low-cristobalite SiO2(101) (single-silanol coverage: 4.9 nm⁻²), band of the bend of OH bonded to Si (4 modes per cell) at the reacting site after the step O-H* + SiMe3Cl → O-SiMe2Cl* + CH4, 1.6 nm² supercell by r2SCAN+rVV10 (remark: such values missed their lab check in r2SCAN+rVV10; the product may have lower forms) => position of the band's lowest-lying mode in the harmonic approximation 861 cm-1, harmonic vibrational frequency of the band's highest mode 917 cm-1, harmonic infrared absorption frequency for surface-normal polarisation 898 cm-1, harmonic IR band position for light polarized parallel to the surface 883 cm-1
otherwise H-passivated (110) surface of Si, band of the Si-H stretch of SiH3 bonded to Si (3 modes per cell) at the reacting site after the step SiH4(g) → SiH3* + H* (at two bonded surface atoms (bare Si and bare Si)), 1.3 nm² supercell by r2SCAN+rVV10 (remark: the product may have lower forms) => position of the band's lowest-lying mode in the harmonic approximation 2192 cm-1, harmonic vibrational frequency of the band's highest mode 2235 cm-1, harmonic infrared absorption frequency for surface-normal polarisation 2193 cm-1, harmonic IR band position for light polarized parallel to the surface 2222 cm-1